amorphous InGaZnO4 of low density (5.24 g/cm³), O atom (neighbours In at 2.13 Å (which has 5 O), In at 2.16 Å (5 O), In at 2.17 Å (4 O), In at 2.23 Å (6 O); 3.47 Å from the defect) at an O vacancy (charge +1; the missing O was bonded to 1 In and 2 Zn; nearest metals Zn at 2.0 Å, In at 2.2 Å, Zn at 2.9 Å, Ga at 3.1 Å and Ga at 3.3 Å)
functional: HSE06 on r2SCAN geometries
remark: not checked against measurements; a learned potential made the glass; it may ionize in a larger cell; this form is never the stable one in HSE06
¹⁷O Fermi contact term: -108 MHz
principal ¹⁷O HFCC (smallest in magnitude): -103 MHz
principal value of A(¹⁷O) with the second-largest magnitude: -104 MHz
largest-magnitude principal value of the ¹⁷O hyperfine tensor: -118 MHz